crystal, space group, system, functional, remark, result
SrTiO₃, #167, "Al-for-Ti substitution, growth conditions most conducive to defect formation", r2SCAN with HSE06 band edges, "further charges may be stable; By its imaginary polar vibration the perfect crystal would distort at 0 K, and these numbers are for the undistorted form", energy of defect formation with the Fermi level at the gap centre -0.07 eV
V2Mn3Ga3, Immm, -, r2SCAN + spin-orbit coupling, -, magnetocrystalline anisotropy constant 0.14 MJ/m³; magnetic anisotropy energy (MAE) 0.019 meV per magnetic atom; magnetic anisotropy field HK 0.95 T
KLiBiF₆, #163, -, r2SCAN, -, E_f -2.6 eV per atom
Co₂PdNb₄Se₁₂, #12, hole carriers, r2SCAN + spin-orbit coupling, "The undoped crystal's own electrons and holes change the coefficient by 10 μV/K or more up to 10²⁰ per cm³ at 300 K, up to 10²¹ at 600 K and up to 10²¹ at 900 K, and the second set's often at heavier doping and lower temperature too. Those values, of which some even have their sign reversed, hang on the overlap, and on giving electrons and holes the same relaxation time. r2SCAN can close a real gap", thermoelectric power (TEP) at 900 K with doping of 1e+18 per cubic centimetre -9 μV/K; thermoelectric power (TEP) at 900 K with doping of 1e+19 per cubic centimetre -9 μV/K
Ca₂EuBi₂, #164, -, r2SCAN + spin-orbit coupling, -, magnetocrystalline anisotropy constant -0.41 MJ/m³; magnetic anisotropy energy (MAE) -0.47 meV per magnetic atom
Fr3BiF7, Cm, -, r2SCAN, -, a-axis hole effective mass 3.9 mₑ; effective hole mass parallel to b 17 mₑ
Ba₂IrCuN, #123, -, r2SCAN+rVV10, -, Ir-site Vzz -60.0 ×10²¹ V/m²; EFG asymmetry parameter η at the Ir site 0.00
MgHgSe₂, #156, -, r2SCAN+rVV10, -, Hg-site Vzz -24.1 ×10²¹ V/m²; EFG asymmetry parameter η at the Hg site 0.00